DFT results

pristine TiN(100), reaction SiMe2(C2H4CF3)(NMe2) → SiMe2(C2H4CF3)* + NMe2* (SiMe2(C2H4CF3)(NMe2) = (dimethylamino)dimethyl(3,3,3-trifluoropropyl)silane), 1.16 nm² periodic slab model by rev-vdW-DF2//r2SCAN+rVV10 (remark: r2SCAN+rVV10 missed its lab check on barriers) => reaction barrier from the adsorbed state 1.22 eV, transition-state energy relative to the separated reactants 0.12 eV
dried a-SiO2 with strained, exposed Si sites and 1.4 free OH/nm², reaction [C6H5N]H* + Ru(EtCp)2 → [C6H5N]Ru(EtCp)* + EtCpH (Ru(EtCp)2 = bis(ethylcyclopentadienyl)ruthenium) at a full inhibitor layer of aniline (bound by aniline → C6H6N* + H*; 1.4 per nm²), less one molecule per cell,, at a gas pressure of 10 Pa, in a 1.45 nm² simulation cell by transition-state theory on r2SCAN+rVV10 (remark: not checked against measurements; crowded by its periodic images; one patch of a glass that a learned potential made; the slab has a lower form; with estimated vibrations) => lg(r_net / s⁻¹) per site, competing pathways excluded, T = 150 °C -25.5, lg(r_net / s⁻¹) per site, competing pathways excluded, T = 250 °C -21.2, lg(r_net / s⁻¹) per site, competing pathways excluded, T = 350 °C -18.3
bare copper(111), reaction HfCp(NMe2)3 → Hf(C5H5)(NMe2)2* + NMe2* (HfCp(NMe2)3 = (cyclopentadienyl)tris(dimethylamido)hafnium) at a full inhibitor layer of isopropanol (bound by iPrOH → C3H7O* + ½ H2; 3.4 per nm²), at a gas pressure of 10 Pa, in a 1.48 nm² simulation cell by transition-state theory on optB88-vdW//r2SCAN+rVV10 (remark: not checked against measurements; the inhibitors move aside, over an unknown barrier; with estimated vibrations) => log10(k/s⁻¹) from the adsorbed state at 250 °C -13.2
amorphous MoO3 with 4.1 OH per nm² (a model of molybdenum's native oxide), reaction Hf(MeCp)2Me2 → C14H19Hf* + H* (by C-H scission; Hf(MeCp)2Me2 = dimethylbis(methylcyclopentadienyl)hafnium), 1.46 nm² cell by r2SCAN+rVV10 (remark: an unconfirmed saddle; one patch of a glass that a learned potential made) => lower bound on the magnitude of the imaginary vibrational frequency at the transition state 419 1/cm
bare tungsten(110), H2 adsorbed on a full inhibitor layer of 1,3-dimethylimidazol-2-ylidene (bound by IMe → C5H7N2* + ½ H2; 3.4 per nm²), 1.48 nm² periodic slab model by rev-vdW-DF2//r2SCAN+rVV10 (remark: r2SCAN+rVV10 missed its lab check on layers' densities and losses) => energy of molecular adsorption, with negative values meaning bound -0.05 eV
amorphous HfO2 surface with an OH density of 6.7 nm⁻², reaction Hf(NMe2)4 → HfC8H24N4(H)* (in which the surface's O-H bond parts, with what it took from the surface in brackets; Hf(NMe2)4 = tetrakis(dimethylamido)hafnium) at a full inhibitor layer of octylphosphonic acid (bound by OctPO3H2 + OH* → PC8H17O3* + H* + H2O; 5.0 per nm²), 1.19 nm² periodic slab model by r2SCAN+rVV10 (remark: not checked against measurements; from a constrained structure, not a true saddle; one patch of a glass that a learned potential made; the reference layer relaxed to a lower form) => transition-state energy relative to the separated reactants 9.19 eV, reaction barrier from the adsorbed state 9.79 eV
bare ruthenium(0001), HfCl4 adsorbed on a full inhibitor layer of 1-hexene (bound by BuCHCH2 → C6H11* + ½ H2; 4.4 per nm²), at a gas pressure of 10 Pa, in a 1.57 nm² simulation cell by transition-state theory on rev-vdW-DF2//r2SCAN+rVV10 (remark: not checked against measurements; with estimated vibrations) => log10 of the equilibrium site occupancy (fraction of sites) by the intact molecule at 250 °C, neglecting reactions -9.4
OH-terminated wz-CoO(0001), 5.7 bridge-bonded OH per nm², a model for cobalt's native oxide, dicarbonyl(cyclopentadienyl)(ethyl)ruthenium adsorbed, 1.40 nm² periodic slab model by HSE06-D3(BJ)//r2SCAN+rVV10 (remark: not checked against measurements) => energy of molecular adsorption, with negative values meaning bound -0.83 eV
amorphous Si2N2O with 1.7 NH2, 3.4 OH and 3.4 NH per nm², methoxo(methyl)bis(methylcyclopentadienyl)hafnium adsorbed, 1.18 nm² cell by transition-state theory on HSE06-D3(BJ)//r2SCAN+rVV10 (remark: not checked against measurements; one patch of a glass that a learned potential made; the slab has a lower form) => Arrhenius Ea for molecular desorption at 250 °C 1.17 eV, log10(k_des/s⁻¹) for molecular desorption at 150 °C 4.8, log10(k_des/s⁻¹) for molecular desorption at 250 °C 7.5, log10(k_des/s⁻¹) for molecular desorption at 350 °C 9.3, log10(k_des/s⁻¹) for molecular desorption at 450 °C 10.6
bare NiAl(110), reaction Ru(dmbd)(CO)3 → C9H9O3Ru* + H* (by C-H scission; Ru(dmbd)(CO)3 = tricarbonyl(2,3-dimethylbutadiene)ruthenium), 0.92 nm² cell by optB88-vdW//r2SCAN+rVV10 (remark: not checked against measurements; other bonds change too) => energy change of reaction from isolated reactants to adsorbed products -0.78 eV
amorphous Al2O3 surface with an OH density of 7.2 nm⁻², reaction Mo(CO)6 → Mo(CO)5* + CO at a full inhibitor layer of octylphosphonic acid (bound by OctPO3H2 → OctPO3H2*; 4.5 per nm²), at a gas pressure of 10 Pa, in a 1.11 nm² simulation cell by transition-state theory on ωB97M-V//r2SCAN+rVV10 (remark: not checked against measurements; a structure isn't fully relaxed; from a constrained structure, not a true saddle; one patch of a glass that a learned potential made; the reference layer relaxed to a lower form; the slab has a lower form; with estimated vibrations) => log10(k/s⁻¹) from the adsorbed state at 250 °C -52.0
bare molybdenum(110), reaction C5H15N2Si* → CH3* + C4H12N2Si* at a full inhibitor layer of tris(dimethylamino)(methyl)silane (bound by SiMe(NMe2)3 → SiC5H15N2* + C2H6N*; 1.3 per nm²), 1.54 nm² periodic slab model by RPBE//r2SCAN+rVV10 (remark: r2SCAN+rVV10 missed its lab check on layers' densities and losses; a higher saddle may lie on the way) => barrier height 0.58 eV
a-Si3N4 with an areal density of 4.3 per nm² for NH2 and 4.3 per nm² for NH, reaction C9H22NO3Si* → C9H20O3Si + NH2* at a full inhibitor layer of (3-aminopropyl)triethoxysilane (bound by APTES → SiC9H22NO3* + H*; 1.7 per nm²), 1.16 nm² periodic slab model by r2SCAN+rVV10 (remark: this method missed its lab check on layers' densities and losses; its edge-sharing tetrahedra may be unusually reactive; one patch of a glass that a learned potential made; the slab has a lower form) => barrier height 2.90 eV, reaction energy to the adsorbed products 0.55 eV, ΔE_rxn to the separated products 1.73 eV, product desorption energy 1.18 eV
Si(100)-(2×1), with one NH2 and one H on each dimer, and every NH2 on the same side of the row, reaction N-H* + MoCl5 → N-MoCl4* + HCl at a full inhibitor layer of butanethiol (bound by BuSH + NH2* → C4H9S* + NH3; 3.4 per nm²), less one molecule per cell,, 1.18 nm² cell, gas at 10 Pa by transition-state theory on optB88-vdW//r2SCAN+rVV10 (remark: not checked against measurements; from a constrained structure, not a true saddle; the products lie above the transition state; with estimated vibrations) => lg(r_net / s⁻¹) per site, competing pathways excluded, T = 250 °C 2.0, lg(r_net / s⁻¹) per site, competing pathways excluded, T = 400 °C 1.1, lg(r_net / s⁻¹) per site, competing pathways excluded, T = 550 °C 0.5